crystal	symmetry	case	theory	remark	result
tetragonal Os4Rh5	I4/mmm, No. 139	using the Os4Pt5 cell parameters	AM05	-	density of states within about 0.2 eV of the Fermi level 0.909 states/eV per atom
Ta3Nb2CN4	P3m1	-	SG4	-	density of states within about 0.2 eV of the Fermi level 0.301 states/eV per atom
S	P41212	at 4 GPa	rev-vdW-DF2	doubtful	density of states within about 0.2 eV of the Fermi level 0.478 states/eV per atom
cubic tungsten carbide (WC)	P213, No. 198	-	DFT (PBEsol)	-	density of states within about 0.2 eV of the Fermi level 0.454 states/eV per atom; energy relative to the P4/nmm structure 506.5 meV/atom
Fe2Al2Si	P-3m1	-	mBEEF	-	density of states within about 0.2 eV of the Fermi level 0.780 states/eV per atom
HfWSe4	P2/m	+0.75% biaxial strain in the (001) plane	r2SCAN meta-GGA	-	density of states within about 0.2 eV of the Fermi level 0.541 states/eV per atom
tetragonal Cd3SnS3Se	P4/mmm, No. 123	-	MS2	-	density of states within about 0.2 eV of the Fermi level 0.149 states/eV per atom
rhombohedral BaTaP2	R-3m, No. 166	-	OFR2	-	density of states within about 0.2 eV of the Fermi level 0.560 states/eV per atom; mean Fermi velocity 4.208 10⁵ m/s